Calculated properties

Formula & Case & Theory & Shortest Cr–Zn bond length, q = +2 [angstrom] & Shortest Cr–Zn bond length, q = +1 [angstrom] \\
\hline
ZnTe & Cr in an interstitial position & HSE06 hybrid DFT & 2.83 & 2.76 \\